Within PBE0-D3(BJ)//ωB97X-D3(BJ), the dissociative attachment of a free electron to VOBr2 (gas phase, products VBr2⁻ and O) (remark: not checked against measurements) is found to have a thermochemical threshold energy at 0 K of 3.68 eV.
Within B2GP-PLYP-D3(BJ)//ωB97X-D3(BJ), gas-phase CO⁺ formation via e⁻ + MnI(CO)3 → MnI(CO)2 + CO⁺ + 2e⁻ (remark: not checked against measurements; a ground state's spin is unsure; spin-contaminated) is found to have a thermochemical threshold energy at 0 K of 15.75 eV.
the gas-phase ion-pair formation e⁻ + SiF2(OH)2 → SiF(OH)2⁺ + F⁻ + e⁻ was studied in CCSD(T)//ωB97X-D3(BJ) (remark: not checked against measurements), where its thermochemical threshold energy at 0 K equals 11.18 eV.
gas-phase dissociative attachment (e + Al(CF3)3 → CF3 + Al(CF3)2⁻) was studied in r2SCAN-D4//ωB97X-D3(BJ) (remark: not checked against measurements), where its thermochemical threshold energy at 0 K equals 0.51 eV.
the dissociative attachment of a free electron to TiCl3(NH3) (gas phase, products TiCl2(NH3)⁻ and Cl) was studied in CCSD(T)//ωB97X-D3(BJ) (remark: not checked against measurements; some of this molecule's thresholds have a large triples correction; a ground state's spin is unsure), where its thermochemical threshold energy at 0 K equals 4.08 eV.
the ionizing collision of an electron with a free SbH3 molecule producing SbH2 + H⁺ + 2e was studied in PBE0-D3(BJ)//ωB97X-D3(BJ) (remark: not checked against measurements), where its thermochemical threshold energy at 0 K equals 16.35 eV.
Within PBE0-D3(BJ)//ωB97X-D3(BJ), the electron-induced ion-pair dissociation of gaseous SnH2(CO) into CO⁺ and SnH2⁻ (remark: not checked against measurements) is found to have a thermochemical threshold energy at 0 K of 13.29 eV.
Within B2GP-PLYP-D3(BJ)//ωB97X-D3(BJ), the gas-phase dissociative electron attachment e⁻ + (SiMe2OMe)2O → CH3Si(O)(CH3)OSi(CH3)2OCH3 + CH3⁻ (parent molecule: 1,3-dimethoxytetramethyldisiloxane) (remark: not checked against measurements) is found to have a thermochemical threshold energy at 0 K of 3.99 eV.
the ionizing collision of an electron with a free RuF2(NH2) molecule producing RuF(NH2) + F⁺ + 2e was studied in r2SCAN-D4//ωB97X-D3(BJ) (remark: not checked against measurements; a ground state's spin is unsure), where its thermochemical threshold energy at 0 K equals 21.65 eV.
the gas-phase dissociative ionization e⁻ + MeCpH → C5H5 (SMILES [C]1=CC=CC1) + CH3⁺ + 2 e⁻ (parent molecule: 1-methylcyclopentadiene) was studied in r2SCAN-D4//ωB97X-D3(BJ), where its thermochemical threshold energy at 0 K equals 14.41 eV.
the H-loss channel giving CF3CF2CHCH⁻ in DEA to gaseous C2F5CH=CH2 (parent molecule: 3,3,4,4,4-pentafluoro-1-butene) was studied in B2GP-PLYP-D3(BJ)//ωB97X-D3(BJ) (remark: not checked against measurements), where its thermochemical threshold energy at 0 K equals 3.03 eV.
Within ωB97M-V//ωB97X-D3(BJ), the gas-phase dissociative electron attachment e⁻ + Ta(O)Me2 → Ta(O)Me + CH3⁻ (remark: not checked against measurements; spin-contaminated) is found to have a thermochemical threshold energy at 0 K of 3.32 eV.
dissociative electron ionisation of an isolated SCl2 molecule into SCl⁺, atomic chlorine and 2 outgoing electrons was studied in PBE0-D3(BJ)//ωB97X-D3(BJ) (remark: not checked against measurements), where its thermochemical threshold energy at 0 K equals 12.13 eV.
the gas-phase dissociative ionization e⁻ + TiCpH → TiH⁺ + Cp + 2 e⁻ was studied in CCSD(T)//ωB97X-D3(BJ) (remark: not checked against measurements), where its thermochemical threshold energy at 0 K equals 11.26 eV.
the reaction SO2Br2(g) + e⁻ → SOBr2⁺(g) + O⁻(g) + e⁻ was studied in PBE0-D3(BJ)//ωB97X-D3(BJ) (remark: not checked against measurements), where its thermochemical threshold energy at 0 K equals 12.68 eV.
dissociative ionization of gaseous BF by electron impact to give B + F⁺ + 2 e⁻ was studied in ωB97M-V//ωB97X-D3(BJ) (remark: not checked against measurements), where its thermochemical threshold energy at 0 K equals 25.31 eV.
Within PBE0-D3(BJ)//ωB97X-D3(BJ), OH⁻ formation from gaseous IrO2(OH)2 by electron-induced ion-pair dissociation, leaving IrO2(OH)⁺ (remark: not checked against measurements) is found to have a thermochemical threshold energy at 0 K of 10.36 eV.
the gas-phase dissociative ionization e⁻ + SeH(NMe2) → SeH + NMe2⁺ + 2 e⁻ was studied in r2SCAN-D4//ωB97X-D3(BJ) (remark: not checked against measurements; a ground state's spin is unsure; the ion is taken intact, though it has a lower isomer), where its thermochemical threshold energy at 0 K equals 10.43 eV.
the ionizing collision of an electron with a free ZrOF molecule producing ZrO + F⁺ + 2e was studied in CCSD(T)//ωB97X-D3(BJ) (remark: not checked against measurements; a ground state's spin is unsure), where its thermochemical threshold energy at 0 K equals 23.58 eV.
Within ωB97M-V//ωB97X-D3(BJ), the reaction RuO(OH)(g) + e⁻ → Ru(OH)⁺(g) + O⁻(g) + e⁻ (remark: not checked against measurements; unsure, as CCSD(T) disagrees; a ground state's spin is unsure) is found to have a thermochemical threshold energy at 0 K of 11.29 eV.
Within PBE0-D3(BJ)//ωB97X-D3(BJ), the gas-phase dissociative ionization e⁻ + TaCl4(OEt) → TaCl3(OEt) + Cl⁺ + 2 e⁻ (remark: not checked against measurements) is found to have a thermochemical threshold energy at 0 K of 16.87 eV.
Within r2SCAN-D4//ωB97X-D3(BJ), the ionizing collision of an electron with a free CrOCl2 molecule producing CrCl2 + O⁺ + 2e (remark: not checked against measurements) is found to have a thermochemical threshold energy at 0 K of 18.94 eV.
OH⁻ formation from gaseous AlF(OH)2 by electron-induced ion-pair dissociation, leaving AlF(OH)⁺ was studied in CCSD(T)//ωB97X-D3(BJ) (remark: not checked against measurements), where its thermochemical threshold energy at 0 K equals 11.66 eV.
the reaction AlBrI(g) + e⁻ → AlBr⁺(g) + I⁻(g) + e⁻ was studied in PBE0-D3(BJ)//ωB97X-D3(BJ) (remark: not checked against measurements), where its thermochemical threshold energy at 0 K equals 7.76 eV.